Relaxed structures from a DFT study of interstitial H in amorphous In-Hf oxide (In:Hf = 5:1)

They can include metastable forms and reference structures, such as a clean host or a free molecule. Learned potentials proposed many of the starting structures, and made any amorphous part.

A periodic cell (HHf10In50O95, charge +1), relaxed in r2SCAN:
156
Lattice="12.5907 0 0 0 12.5907 0 0 0 12.5907" pbc="T T T"
O 7.24 3.796 0.068
In 8.322 7.822 0.104
O 9.66 11.67 0.078
In 2.269 9.665 0.203
O 9.337 5.965 0.3
In 6.889 1.541 0.503
O 6.324 7.083 0.508
In 11.178 10.172 0.592
In 10.49 1.012 0.712
O 2.09 7.63 0.728
O 6.417 12.131 0.74
O 2.105 2.056 0.887
O 4.921 2.25 0.961
Hf 0.983 0.352 1.098
O 1.043 5.2 1.154
In 3.041 5.903 1.303
Hf 0.145 7.299 1.262
In 5.762 4.151 1.547
In 7.876 10.913 1.462
In 4.769 11.127 1.634
O 12.554 11.286 1.799
O 12.053 1.573 1.997
O 9.887 3.637 2.091
In 12.218 3.827 2.068
O 11.42 8.67 2.121
O 3.048 10.058 2.146
O 8.415 7.562 2.298
O 9.227 0.801 2.375
O 3.661 4.194 2.418
O 6.25 9.715 2.375
O 9.61 10.543 2.477
In 3.307 2.061 2.636
O 7.001 2.391 2.554
In 9.472 5.711 2.593
In 6.135 7.528 2.572
O 11.562 5.985 2.662
O 4.408 0.147 2.949
O 4.041 6.943 2.908
O 6.333 5.42 3.114
O 1.047 7.761 3.238
O 1.762 0.486 3.257
In 9.668 8.697 3.536
In 12.539 10.034 3.513
Hf 8.806 2.514 3.562
In 2.986 8.592 3.705
O 0.716 3.187 3.758
O 7.327 11.967 3.763
In 12.413 1.094 4.048
In 6.051 1.057 4.075
In 9.483 12.01 4.072
In 4.15 5.008 4.219
O 8.826 4.462 4.296
O 4.429 2.684 4.413
In 3.121 11.77 4.448
In 6.6 10.163 4.531
O 10.309 1.585 4.635
In 12.301 6.921 4.619
O 6.34 7.932 4.633
O 1.693 10.13 4.617
O 11.676 11.681 4.623
O 4.474 10.066 4.744
O 9.233 6.872 4.899
O 11.317 8.883 4.954
O 8.612 9.703 5.024
In 7.218 5.934 5.066
O 7.614 2.01 5.214
O 2.373 4.999 5.349
O 11.775 4.978 5.323
O 4.807 0.222 5.665
Hf 0.776 3.797 5.678
O 5.233 5.655 5.801
O 3.15 7.918 5.777
O 0.008 1.812 6.049
In 9.852 5.038 6.181
O 9.53 11.919 6.2
In 4.095 2.119 6.388
O 0.629 7.351 6.44
In 5.152 8.385 6.369
In 9.157 8.247 6.543
In 1.887 9.527 6.645
O 2.476 11.847 6.551
In 10.574 1.272 6.736
In 11.295 10.73 6.673
O 6.425 10.588 6.793
O 7.703 4.803 6.886
O 2.168 2.643 6.967
In 2.566 6.332 7.044
O 7.234 7.701 7.136
In 7.707 2.657 7.217
O 10.073 3.277 7.392
O 10.474 6.695 7.393
In 1.279 0.695 7.504
Hf 4.676 11.695 7.451
O 5.561 2.94 7.603
O 0.719 4.939 7.59
Hf 8.048 11.578 7.638
In 5.552 5.058 7.731
O 3.785 9.806 7.673
O 0.21 9.832 7.801
O 8.812 0.905 7.94
O 9.521 9.871 7.876
O 11.823 12.531 7.863
O 6.389 0.192 8.112
O 4.694 7.208 8.062
O 3.837 0.927 8.167
Hf 12.355 6.743 8.189
O 3.456 4.917 8.463
O 1.651 7.544 8.834
In 1.782 3.624 8.852
In 6.862 7.613 9.121
O 0.212 2.271 9.191
In 10.901 3.427 9.335
O 7.371 2.594 9.357
In 3.578 8.541 9.368
Hf 5.331 1.547 9.461
O 11.405 8.004 9.621
O 4.7 11.581 9.633
O 1.436 12.44 9.554
O 6.182 5.71 9.684
O 11.9 5.24 9.783
O 8.27 11.293 9.756
Hf 12.079 0.252 10.05
O 5.781 9.116 10.025
In 0.34 9.384 10.044
In 9.741 9.527 9.995
In 8.507 0.987 10.129
O 10.495 1.481 10.063
O 8.578 7.626 10.312
O 11.404 10.934 10.289
O 5.033 3.377 10.449
O 9.34 4.484 10.492
In 4.083 5.379 10.501
O 2.315 9.89 10.487
In 7.146 4.18 10.63
Hf 3.002 11.929 10.663
O 3.744 1.176 10.854
O 2.178 4.141 10.879
In 10.352 6.492 10.868
In 6.369 11.096 10.932
O 6.567 0.667 10.957
O 3.844 7.343 11.059
In 0.375 4.78 11.708
H 9.555 11.577 11.713
In 5.336 8.473 12.007
O 9.994 8.912 12.025
O 12.257 0.458 12.103
In 3.532 2.825 12.089
O 8.872 1.777 12.216
O 11.973 6.542 12.172
O 4.398 10.34 12.24
O 0.27 9.205 12.326
O 7.269 9.704 12.32
O 11.571 3.495 12.556
In 9.463 3.87 12.575
O 4.299 4.893 12.575
O 2.254 11.866 12.551

A periodic cell (HHf10In50O95, charge +1), relaxed in HSE06:
156
Lattice="12.5907 0 0 0 12.5907 0 0 0 12.5907" pbc="T T T"
O 11.538 3.555 0.01
O 7.228 3.781 0.041
In 8.336 7.857 0.075
O 9.738 11.642 0.105
In 2.288 9.66 0.177
O 9.323 5.99 0.257
In 6.898 1.532 0.528
O 6.351 7.15 0.483
In 11.279 10.145 0.538
In 10.479 1.002 0.746
O 2.057 7.636 0.769
O 6.465 12.137 0.823
O 2.158 2.05 0.897
O 4.944 2.269 0.953
Hf 0.989 0.381 1.074
O 1.062 5.132 1.205
In 3.049 5.904 1.312
Hf 0.161 7.173 1.414
In 7.938 10.887 1.43
In 5.81 4.175 1.554
In 4.821 11.08 1.639
O 12.545 11.341 1.782
O 12.051 1.596 1.998
O 9.791 3.657 2.09
In 12.133 3.852 2.11
O 11.604 8.727 2.119
O 3.095 10.001 2.121
O 8.503 7.666 2.245
O 9.222 0.804 2.401
O 3.769 4.202 2.423
O 6.319 9.716 2.384
O 9.633 10.547 2.521
In 3.382 2.014 2.599
O 6.966 2.383 2.589
In 9.303 5.701 2.596
In 6.211 7.542 2.556
O 11.448 5.965 2.683
O 4.424 0.104 2.946
O 6.81 5.487 2.886
O 4.136 6.881 2.898
O 1.763 0.49 3.254
O 1.178 7.396 3.286
In 12.495 10.162 3.516
Hf 8.78 2.516 3.588
In 9.706 8.703 3.553
In 2.987 8.516 3.655
O 0.604 3.23 3.814
O 7.336 11.97 3.859
In 12.414 1.132 4.043
In 6.045 1.026 4.105
In 9.473 12.028 4.087
In 3.963 4.949 4.274
O 4.324 2.647 4.434
O 8.876 4.414 4.389
In 3.122 11.728 4.412
O 1.687 10.057 4.531
In 6.62 10.143 4.537
O 10.288 1.582 4.649
O 6.332 7.891 4.634
In 12.309 6.912 4.667
O 4.486 10.038 4.718
O 11.679 11.728 4.663
O 9.181 6.866 4.906
O 11.363 8.867 4.881
In 7.217 5.875 5.028
O 8.619 9.672 5.039
O 7.569 2.022 5.23
O 11.758 5.018 5.394
O 2.313 4.975 5.465
O 4.783 0.211 5.665
O 5.269 5.493 5.688
O 3.124 7.883 5.729
Hf 0.702 3.785 5.753
O 12.579 1.802 6.057
In 9.831 5.057 6.22
O 9.541 11.921 6.208
In 5.116 8.371 6.331
In 4.053 2.089 6.409
O 0.604 7.376 6.487
O 2.449 11.806 6.489
In 9.094 8.236 6.551
In 1.89 9.507 6.58
In 10.548 1.304 6.742
In 11.279 10.776 6.723
O 6.441 10.608 6.774
O 7.665 4.815 6.913
O 2.126 2.591 7.032
In 2.53 6.358 7.107
In 7.667 2.675 7.219
O 7.174 7.737 7.167
O 10.075 3.301 7.416
O 10.441 6.725 7.405
Hf 4.696 11.676 7.435
In 1.269 0.632 7.464
O 5.519 2.935 7.601
O 3.804 9.774 7.619
Hf 8.046 11.59 7.627
O 0.672 4.928 7.651
In 5.5 5.059 7.692
O 0.255 9.915 7.758
O 8.78 0.929 7.913
O 9.531 9.867 7.86
O 11.813 12.585 7.864
O 4.594 7.135 7.957
O 6.38 0.178 8.119
O 3.837 0.875 8.161
Hf 12.322 6.75 8.225
O 3.425 4.88 8.486
O 1.652 7.534 8.824
In 1.748 3.61 8.89
In 6.917 7.578 9.144
O 0.142 2.342 9.294
In 3.582 8.523 9.326
O 7.336 2.579 9.355
In 10.853 3.468 9.368
Hf 5.322 1.532 9.461
O 1.415 12.491 9.532
O 6.161 5.705 9.649
O 11.44 8.057 9.62
O 4.704 11.57 9.635
O 8.266 11.293 9.728
O 11.849 5.285 9.84
O 5.786 9.07 9.988
In 0.362 9.493 9.971
In 9.772 9.55 9.979
Hf 12.059 0.332 10.052
In 8.478 0.986 10.126
O 10.438 1.502 10.054
O 11.369 11.004 10.222
O 8.622 7.652 10.306
O 2.374 9.924 10.38
O 5.029 3.378 10.457
O 9.3 4.481 10.503
In 4.064 5.365 10.497
In 7.126 4.177 10.61
Hf 2.983 11.944 10.632
O 3.739 1.191 10.835
O 2.157 4.144 10.908
In 10.4 6.55 10.942
In 6.38 11.075 10.873
O 6.561 0.64 10.967
O 3.846 7.337 11.02
In 0.368 4.789 11.749
H 9.654 11.586 11.739
In 5.327 8.467 11.964
O 10.027 8.921 12.014
O 12.249 0.513 12.1
In 3.557 2.832 12.085
O 0.344 9.41 12.128
O 8.869 1.758 12.244
O 12.035 6.583 12.229
O 7.288 9.742 12.279
O 4.406 10.308 12.257
O 2.252 11.876 12.521
In 9.433 3.881 12.569
O 4.296 4.91 12.578

A periodic cell (HHf10In50O95, net moment 1 μB), relaxed in r2SCAN:
156
Lattice="12.5907 0 0 0 12.5907 0 0 0 12.5907" pbc="T T T"
O 7.228 3.786 0.072
In 8.308 7.735 0.172
In 2.246 9.681 0.19
O 9.326 5.893 0.395
In 6.848 1.56 0.502
O 6.301 7.127 0.516
In 10.415 0.841 0.699
O 2.037 7.648 0.711
In 11.19 10.209 0.725
O 6.414 12.133 0.725
O 2.063 2.07 0.903
O 4.883 2.265 0.957
Hf 0.965 0.356 1.102
O 1.03 5.198 1.152
In 3.016 5.928 1.292
Hf 0.12 7.274 1.298
In 8.006 11.019 1.377
In 5.734 4.169 1.528
In 4.814 11.101 1.69
O 0.019 11.292 1.887
O 11.982 1.506 1.986
In 12.209 3.778 2.031
O 9.898 3.561 2.101
O 3.065 10.04 2.115
O 11.463 8.671 2.196
O 8.389 7.528 2.343
O 6.37 9.74 2.327
O 9.131 0.704 2.359
O 3.631 4.206 2.403
In 3.287 2.07 2.642
O 6.97 2.388 2.556
In 9.467 5.653 2.596
In 6.13 7.553 2.592
O 9.633 10.536 2.554
O 11.555 5.963 2.659
O 4.404 0.159 2.946
O 4.046 6.958 2.877
O 6.309 5.426 3.1
O 1.086 7.694 3.245
O 1.753 0.499 3.274
Hf 8.776 2.464 3.538
In 9.655 8.667 3.545
In 12.523 10.024 3.585
O 0.69 3.154 3.731
In 2.992 8.598 3.695
O 7.305 12.004 3.902
In 12.38 1.069 4.041
In 6.016 1.082 4.106
In 4.132 5.028 4.197
In 9.441 11.96 4.165
O 8.813 4.414 4.288
O 4.413 2.709 4.411
In 6.6 10.156 4.514
In 3.102 11.786 4.454
O 10.243 1.481 4.634
In 12.308 6.9 4.61
O 1.696 10.117 4.64
O 6.331 7.936 4.66
O 4.471 10.094 4.656
O 11.66 11.661 4.699
O 9.199 6.826 4.894
In 7.198 5.887 5.031
O 11.294 8.832 4.97
O 8.605 9.687 5.05
O 7.586 2.049 5.226
O 2.353 5 5.322
O 11.763 4.963 5.292
O 4.746 0.262 5.673
Hf 0.76 3.789 5.65
O 3.197 7.903 5.743
O 5.23 5.619 5.789
O 12.542 1.822 6.03
In 9.851 5.026 6.163
O 9.487 11.846 6.32
In 4.073 2.175 6.396
O 0.648 7.383 6.413
In 5.17 8.427 6.407
In 9.165 8.191 6.514
In 1.859 9.424 6.645
O 2.459 11.878 6.564
In 11.337 10.757 6.722
In 10.525 1.276 6.751
O 6.334 10.614 6.803
O 2.127 2.648 6.938
O 7.697 4.853 6.898
In 2.608 6.316 7.021
In 7.678 2.716 7.226
O 7.24 7.798 7.204
O 10.049 3.287 7.386
O 10.503 6.656 7.373
Hf 4.562 11.733 7.447
In 1.237 0.72 7.496
O 5.54 2.99 7.617
O 0.703 4.92 7.551
O 3.753 9.805 7.644
Hf 7.887 11.686 7.642
In 5.565 5.123 7.748
O 8.742 0.964 7.937
O 9.841 9.634 7.924
O 0.267 9.891 7.851
O 11.793 12.569 7.869
O 4.672 7.202 8.048
O 6.302 0.275 8.056
O 3.776 0.988 8.185
Hf 12.391 6.732 8.179
O 3.455 4.884 8.447
H 10.384 9.074 8.54
O 1.726 7.478 8.74
In 1.756 3.63 8.84
O 0.177 2.292 9.181
In 6.932 7.678 9.192
In 10.881 3.489 9.327
O 7.347 2.639 9.38
In 3.535 8.547 9.352
Hf 5.284 1.622 9.464
O 11.474 7.999 9.552
O 4.614 11.596 9.605
O 1.359 12.461 9.551
O 6.178 5.772 9.715
O 8.111 11.342 9.663
O 11.927 5.269 9.778
O 10.448 1.54 10.048
O 5.723 9.132 10.037
Hf 12.005 0.291 10.06
In 0.218 9.495 10.084
In 8.47 1.025 10.163
O 11.265 10.994 10.246
O 5.014 3.413 10.463
O 9.349 4.554 10.504
In 4.053 5.387 10.481
O 8.56 7.721 10.467
O 2.273 9.906 10.482
In 7.159 4.241 10.647
Hf 2.92 11.971 10.639
In 9.35 10.085 10.845
O 6.502 0.699 10.939
O 3.698 1.205 10.852
O 2.165 4.149 10.87
In 10.379 6.645 10.851
In 6.2 11.151 11.004
O 3.766 7.342 11.052
In 0.364 4.814 11.693
In 5.278 8.43 11.972
O 12.251 0.44 12.1
In 3.489 2.851 12.098
O 8.848 1.756 12.23
O 11.97 6.571 12.176
O 10.091 8.737 12.248
O 7.48 9.806 12.155
O 0.232 9.319 12.307
O 4.457 10.338 12.264
O 11.595 3.501 12.536
O 2.247 11.878 12.544
In 9.491 3.837 12.565
O 4.284 4.924 12.569
O 9.675 11.544 12.568

A periodic cell (HHf10In50O95, net moment 1 μB), relaxed in HSE06:
156
Lattice="12.5907 0 0 0 12.5907 0 0 0 12.5907" pbc="T T T"
O 7.205 3.772 0.043
In 8.32 7.762 0.114
O 9.786 11.539 0.055
In 2.233 9.686 0.166
O 9.351 5.916 0.382
In 6.848 1.552 0.516
O 6.315 7.231 0.502
In 10.418 0.863 0.739
In 11.297 10.159 0.684
O 2.013 7.671 0.775
O 6.48 12.131 0.788
O 2.111 2.059 0.914
O 4.898 2.281 0.95
Hf 0.978 0.374 1.081
O 1.065 5.109 1.195
In 3.033 5.931 1.295
In 8.081 11.015 1.39
In 5.771 4.192 1.535
Hf 0.159 7.107 1.482
In 4.874 11.063 1.678
O 0.03 11.327 1.877
O 11.991 1.519 2
O 9.812 3.553 2.087
In 12.133 3.783 2.076
O 3.133 9.975 2.068
O 11.656 8.693 2.164
O 8.479 7.63 2.277
O 9.138 0.681 2.392
O 3.725 4.215 2.408
O 6.442 9.758 2.351
In 3.355 2.029 2.607
O 6.945 2.366 2.576
In 9.319 5.638 2.567
In 6.216 7.575 2.583
O 9.689 10.524 2.608
O 11.457 5.907 2.697
O 4.428 0.116 2.93
O 6.755 5.488 2.876
O 4.144 6.896 2.875
O 1.764 0.503 3.278
O 1.227 7.321 3.308
Hf 8.756 2.457 3.555
In 3.001 8.526 3.638
In 9.674 8.66 3.579
In 12.468 10.133 3.593
O 0.587 3.187 3.791
In 12.389 1.094 4.044
O 7.323 12.008 4.011
In 6.008 1.056 4.124
In 3.944 4.992 4.247
In 9.447 11.969 4.191
O 8.868 4.375 4.348
O 4.318 2.674 4.423
In 3.113 11.743 4.403
O 1.695 10.044 4.534
In 6.617 10.145 4.535
O 4.482 10.061 4.642
O 10.226 1.481 4.654
In 12.319 6.884 4.667
O 6.337 7.906 4.667
O 11.667 11.696 4.755
O 9.14 6.824 4.913
O 11.342 8.793 4.875
In 7.196 5.813 4.977
O 8.614 9.665 5.079
O 7.532 2.072 5.224
O 2.294 4.964 5.446
O 11.748 4.998 5.363
O 4.717 0.248 5.659
Hf 0.683 3.768 5.729
O 5.255 5.488 5.674
O 3.164 7.873 5.696
O 12.534 1.802 6.035
In 9.825 5.043 6.189
O 9.498 11.857 6.344
In 4.016 2.139 6.4
In 5.136 8.396 6.37
O 0.621 7.409 6.466
In 9.083 8.175 6.54
O 2.45 11.811 6.494
In 1.875 9.436 6.566
In 10.508 1.327 6.764
O 6.349 10.643 6.791
In 11.317 10.826 6.798
O 7.65 4.852 6.902
O 2.076 2.593 7.01
In 2.556 6.342 7.075
In 7.606 2.73 7.21
O 7.176 7.836 7.267
O 10.077 3.325 7.403
O 10.462 6.677 7.387
Hf 4.58 11.708 7.422
In 1.255 0.633 7.453
O 5.468 2.986 7.597
O 0.632 4.897 7.628
O 3.772 9.77 7.601
Hf 7.876 11.735 7.627
In 5.496 5.115 7.694
O 0.334 10.001 7.792
O 11.802 0.058 7.875
O 8.704 1.022 7.89
O 4.557 7.129 7.941
O 9.875 9.601 7.898
O 6.278 0.293 8.035
O 3.752 0.924 8.164
Hf 12.347 6.733 8.21
O 3.404 4.854 8.462
H 10.412 9.05 8.523
O 1.697 7.465 8.76
In 1.723 3.612 8.88
In 6.986 7.619 9.247
O 0.107 2.388 9.334
In 3.525 8.517 9.307
O 7.256 2.622 9.356
In 10.82 3.537 9.364
Hf 5.255 1.597 9.457
O 11.508 8.088 9.522
O 1.356 12.499 9.529
O 8.125 11.392 9.635
O 4.64 11.597 9.597
O 6.117 5.744 9.661
O 11.826 5.342 9.861
O 10.385 1.549 10.023
O 5.735 9.063 10.034
In 0.254 9.63 9.966
Hf 12.013 0.413 10.072
In 8.425 1.078 10.159
O 11.255 11.105 10.151
O 2.347 9.928 10.399
O 4.981 3.4 10.47
O 9.257 4.405 10.514
In 4.021 5.359 10.469
O 8.537 7.473 10.543
In 7.117 4.235 10.621
Hf 2.923 11.972 10.61
O 3.676 1.216 10.832
O 6.484 0.678 10.946
O 2.137 4.153 10.902
In 10.495 6.811 10.946
In 9.428 10.292 10.886
O 3.718 7.316 11.009
In 6.215 11.121 10.979
In 0.345 4.818 11.73
In 5.193 8.394 11.94
O 12.256 0.512 12.105
In 3.505 2.853 12.095
O 10.121 8.774 12.141
O 0.291 9.606 12.082
O 7.59 9.889 12.101
O 12.088 6.64 12.239
O 8.838 1.724 12.258
O 4.513 10.336 12.255
O 2.269 11.889 12.523
O 11.562 3.551 12.587
In 9.454 3.852 12.553
O 4.288 4.944 12.569

A periodic cell (HHf10In50O95, charge -1), relaxed in r2SCAN:
156
Lattice="12.5907 0 0 0 12.5907 0 0 0 12.5907" pbc="T T T"
O 7.264 3.8 -0.001
O 9.684 11.489 0.008
In 9.547 3.77 0.068
In 8.243 7.606 0.174
In 2.243 9.69 0.185
In 11.147 10.075 0.421
In 6.895 1.556 0.486
O 9.379 5.829 0.539
O 6.189 7.079 0.593
O 6.514 12.12 0.732
In 10.435 0.713 0.758
O 2.08 7.667 0.758
O 2.097 2.055 0.875
O 4.935 2.276 0.95
Hf 0.974 0.336 1.089
O 1.061 5.232 1.181
In 8.005 10.808 1.235
In 3.063 5.936 1.279
Hf 0.133 7.301 1.292
In 5.796 4.192 1.496
In 4.85 11.158 1.619
O 12.578 11.218 1.712
O 12.012 1.474 1.985
In 12.251 3.777 2.049
O 11.331 8.664 2.022
O 3.124 10.068 2.078
O 10 3.596 2.182
O 9.191 0.802 2.443
O 3.652 4.206 2.389
O 8.365 7.548 2.362
O 6.325 9.754 2.359
O 7.02 2.447 2.537
In 3.32 2.081 2.607
In 9.536 5.702 2.648
In 6.089 7.571 2.627
O 9.52 10.53 2.59
O 11.617 6.022 2.724
O 4.436 0.191 2.921
O 3.994 6.973 2.925
O 6.264 5.436 3.131
O 1.766 0.513 3.246
O 0.999 7.892 3.238
In 12.495 10.038 3.45
Hf 8.824 2.542 3.584
In 9.607 8.701 3.603
In 2.969 8.668 3.674
O 0.701 3.177 3.751
In 12.394 1.1 4.047
O 7.273 12.068 3.976
In 6.046 1.152 4.1
In 9.412 12.024 4.085
In 4.136 5.025 4.185
O 8.806 4.524 4.294
O 4.411 2.72 4.416
In 3.136 11.84 4.43
In 6.589 10.209 4.524
In 12.31 6.953 4.635
O 1.675 10.236 4.556
O 11.649 11.694 4.594
O 10.336 1.681 4.654
O 6.304 7.979 4.675
O 4.464 10.135 4.702
O 11.324 8.894 4.896
O 9.179 6.929 4.997
In 7.202 5.951 5.068
O 8.571 9.724 5.119
O 7.611 2.126 5.243
O 2.342 5.043 5.316
O 11.751 5.001 5.328
O 4.771 0.287 5.666
Hf 0.759 3.821 5.674
O 3.103 8.011 5.716
O 5.224 5.649 5.77
O 0.018 1.829 6.048
In 9.835 5.078 6.207
O 9.517 12.062 6.178
In 4.098 2.169 6.412
In 5.122 8.442 6.409
O 0.616 7.338 6.469
In 1.914 9.643 6.587
In 11.3 10.787 6.631
O 2.486 11.897 6.554
In 10.574 1.335 6.748
In 9.044 8.292 6.669
O 6.399 10.634 6.822
O 2.165 2.673 6.942
O 7.717 4.844 6.904
In 2.546 6.389 7.005
O 7.105 7.67 7.224
In 7.698 2.716 7.278
O 10.121 3.334 7.425
O 10.414 6.718 7.444
In 1.279 0.731 7.518
Hf 4.677 11.759 7.46
O 5.564 2.996 7.614
O 0.683 4.923 7.57
Hf 8.034 11.678 7.587
In 5.493 5.112 7.705
O 3.792 9.848 7.661
O 0.247 9.897 7.744
O 9.629 10.024 7.778
O 4.425 7.182 7.946
O 11.826 12.566 7.86
O 8.809 0.998 7.976
O 6.384 0.298 8.058
O 3.835 0.99 8.212
Hf 12.313 6.723 8.212
O 3.397 4.917 8.44
In 1.783 3.648 8.847
O 1.536 7.591 8.925
O 0.259 2.259 9.19
In 7.022 7.605 9.287
H 8.527 8.623 9.334
In 10.988 3.42 9.355
In 3.572 8.539 9.358
Hf 5.35 1.645 9.498
O 7.383 2.744 9.455
O 6.049 5.731 9.599
O 11.347 8.01 9.593
O 4.727 11.565 9.594
O 1.469 12.453 9.555
O 8.227 11.383 9.671
O 11.972 5.267 9.794
O 5.712 9.048 9.992
In 0.387 9.307 9.961
In 9.754 9.781 9.999
Hf 12.106 0.244 10.064
O 10.529 1.467 10.057
In 8.525 1.052 10.177
O 11.509 10.902 10.273
O 4.906 3.393 10.418
In 4.061 5.376 10.485
O 2.342 9.891 10.489
O 9.559 4.376 10.593
In 7.392 4.507 10.616
Hf 3.039 11.921 10.656
O 8.18 6.638 10.807
O 6.578 0.688 10.945
O 3.816 1.125 10.924
O 2.164 4.149 10.89
In 10.349 6.563 10.915
In 6.376 11.089 10.886
O 3.788 7.337 11.072
In 0.391 4.821 11.722
O 9.889 8.659 11.86
In 5.296 8.476 11.999
O 12.275 0.443 12.09
In 3.53 2.83 12.078
O 11.944 6.537 12.218
O 0.266 9.158 12.248
O 7.255 9.586 12.208
O 4.454 10.408 12.197
O 8.917 1.72 12.289
O 2.249 11.859 12.529
O 11.668 3.496 12.588
O 4.305 4.908 12.567

A periodic cell (HHf10In50O95, charge -1), relaxed in HSE06:
156
Lattice="12.5907 0 0 0 12.5907 0 0 0 12.5907" pbc="T T T"
O 11.666 3.516 0.015
O 9.716 11.476 0.049
In 9.546 3.766 0.069
In 8.25 7.605 0.168
In 2.248 9.679 0.179
In 11.178 10.064 0.397
In 6.9 1.553 0.495
O 9.364 5.822 0.534
O 6.203 7.131 0.589
In 10.431 0.706 0.778
O 2.071 7.654 0.75
O 6.533 12.138 0.806
O 2.127 2.027 0.876
O 4.945 2.287 0.943
Hf 0.972 0.329 1.09
O 1.053 5.225 1.194
In 8.014 10.801 1.221
In 3.049 5.926 1.298
Hf 0.131 7.288 1.313
In 5.794 4.188 1.49
In 4.867 11.142 1.622
O -0.001 11.211 1.715
O 12.016 1.46 1.988
O 11.35 8.683 1.999
In 12.234 3.781 2.058
O 3.15 10.037 2.059
O 9.994 3.595 2.177
O 3.653 4.197 2.401
O 8.381 7.541 2.359
O 6.335 9.748 2.369
O 9.212 0.8 2.475
O 7.022 2.435 2.54
In 3.345 2.064 2.598
In 9.53 5.697 2.632
In 6.087 7.568 2.628
O 9.477 10.519 2.621
O 11.598 6.03 2.728
O 4.44 0.175 2.923
O 3.99 6.966 2.926
O 6.265 5.439 3.107
O 1.003 7.871 3.242
O 1.771 0.526 3.255
In 12.485 10.044 3.449
Hf 8.825 2.543 3.592
In 9.587 8.697 3.614
In 2.963 8.664 3.666
O 0.648 3.192 3.767
In 12.39 1.106 4.049
O 7.274 12.075 4.05
In 6.047 1.148 4.107
In 9.404 12.017 4.096
In 4.124 5.011 4.192
O 8.812 4.535 4.28
O 4.395 2.7 4.422
In 3.14 11.843 4.427
O 1.68 10.238 4.534
In 6.588 10.205 4.524
In 12.305 6.957 4.634
O 11.649 11.693 4.6
O 10.34 1.701 4.67
O 6.287 7.965 4.676
O 4.466 10.137 4.703
O 11.319 8.873 4.848
O 9.147 6.928 5.021
In 7.201 5.929 5.054
O 8.555 9.707 5.131
O 7.598 2.145 5.24
O 2.349 5.027 5.343
O 11.751 5.02 5.345
O 4.765 0.293 5.669
Hf 0.747 3.822 5.692
O 3.084 8.02 5.711
O 5.244 5.599 5.757
O 0.03 1.825 6.046
In 9.832 5.089 6.211
O 9.535 12.071 6.182
In 4.089 2.162 6.42
In 5.108 8.433 6.395
O 0.598 7.317 6.469
O 2.483 11.905 6.544
In 1.935 9.674 6.568
In 11.304 10.819 6.645
In 9.017 8.289 6.677
In 10.574 1.357 6.75
O 6.411 10.652 6.822
O 7.729 4.835 6.893
O 2.163 2.661 6.972
In 2.521 6.401 7.008
O 7.086 7.689 7.241
In 7.675 2.727 7.271
O 10.153 3.351 7.428
O 10.402 6.724 7.449
In 1.278 0.726 7.516
Hf 4.695 11.76 7.456
O 5.551 3.003 7.611
O 0.676 4.917 7.588
O 3.805 9.843 7.648
Hf 8.041 11.69 7.577
In 5.458 5.113 7.707
O 0.265 9.921 7.707
O 9.64 10.022 7.759
O 11.829 0.003 7.859
O 4.405 7.173 7.915
O 8.795 1.025 7.955
O 6.389 0.296 8.07
O 3.854 0.98 8.215
Hf 12.299 6.721 8.211
O 3.38 4.932 8.46
In 1.776 3.656 8.861
O 1.533 7.603 8.906
O 0.248 2.282 9.222
In 7.03 7.592 9.29
In 3.575 8.527 9.338
H 8.547 8.61 9.314
In 10.983 3.427 9.359
Hf 5.352 1.636 9.508
O 7.367 2.745 9.461
O 6.057 5.714 9.59
O 11.36 8.023 9.59
O 4.732 11.556 9.593
O 1.47 12.473 9.555
O 8.246 11.384 9.653
O 11.951 5.279 9.807
In 0.4 9.322 9.937
O 10.513 1.469 10.049
O 5.727 9.035 9.981
In 9.774 9.773 9.971
Hf 12.106 0.265 10.068
In 8.519 1.065 10.167
O 11.513 10.911 10.24
O 4.871 3.384 10.417
In 4.063 5.366 10.498
O 2.359 9.887 10.46
O 9.556 4.364 10.602
In 7.409 4.51 10.613
Hf 3.04 11.913 10.654
O 8.195 6.638 10.799
In 6.394 11.072 10.834
O 3.833 1.108 10.936
O 2.149 4.152 10.904
In 10.36 6.578 10.918
O 6.596 0.663 10.952
O 3.82 7.335 11.043
In 0.383 4.827 11.733
O 9.882 8.663 11.844
In 5.299 8.492 11.983
O 12.266 0.448 12.094
In 3.531 2.82 12.074
O 11.944 6.543 12.226
O 0.287 9.185 12.199
O 7.255 9.616 12.193
O 4.458 10.406 12.201
O 8.921 1.716 12.307
O 2.229 11.839 12.513
O 7.257 3.801 12.579
O 4.291 4.912 12.581
